First-principles data

Zr2GeP3 in #115 (on the lattice of Zr2GeAs3) was studied in DFT (r2SCAN), where its near-Fermi-level density of states (DOS, window half-width ≈ 0.2 eV) equals 0.334 states/eV per atom.

Within N12, MnFe6 in #12 (+2% uniaxial strain along [010]) (remark: not the ground state; doubtful) is found to have a near-Fermi-level density of states (DOS, window half-width ≈ 0.2 eV) of 1.640 states/eV per atom, a spin polarization near the Fermi level of -3.38 % and a maximum site-projected spin moment of 0.971 Bohr magnetons.

MnCoNbSi2 in #119 was studied in DFT-PBEsol (remark: not the ground state), where its near-Fermi-level density of states (DOS, window half-width ≈ 0.2 eV) equals 0.913 states/eV per atom, its spin polarization near the Fermi level equals -52.07 %, its maximum site-projected spin moment equals 1.707 Bohr magnetons, its MAE per atom (> 0 for easy axis) equals 0.022 meV/atom, its magnetocrystalline anisotropy energy per unit volume (positive values favor an easy axis) equals 0.275 MJ/m³ and its orbital contribution to the magnetic moment of the most magnetic element equals 0.024 Bohr magnetons.

Within AM05, MoPt3 in #139 is found to have a near-Fermi-level density of states (DOS, window half-width ≈ 0.2 eV) of 0.781 states/eV per atom and an average vF of 4.207 10⁵ m/s.

Mg3Y2Co2 in #65 (+1.2% shear strain between [100] and [010]) was studied in DFT (LDA), where its near-Fermi-level density of states (DOS, window half-width ≈ 0.2 eV) equals 0.814 states/eV per atom.

Within DFT (r2SCAN), CrRu2 in C2/m (+1.2% biaxial strain in the (001) plane) is found to have a near-Fermi-level density of states (DOS, window half-width ≈ 0.2 eV) of 0.986 states/eV per atom, a strain energy per atom of 6.089 meV/atom and an average in-plane normal stress (+ tensile, − compressive) of 6.311 GPa.

Within DFT-PBEsol, CaCuFeGe2 in I-4m2 (+2.4% biaxial strain in the (001) plane, other dimensions held) (remark: not the ground state) is found to have a near-Fermi-level density of states (DOS, window half-width ≈ 0.2 eV) of 0.672 states/eV per atom, a spin polarization near the Fermi level of -32.79 %, a maximum site-projected spin moment of 2.117 Bohr magnetons, a strain energy per atom of 10.05 meV/atom and an average in-plane normal stress (+ tensile, − compressive) of 3.987 GPa.

Ca2Co3Zn in #166 (on the lattice of Ca2Rh3Zn) was studied in DFT (r2SCAN), where its near-Fermi-level density of states (DOS, window half-width ≈ 0.2 eV) equals 0.522 states/eV per atom, its spin polarization near the Fermi level equals -25.35 % and its maximum site-projected spin moment equals 1.615 Bohr magnetons.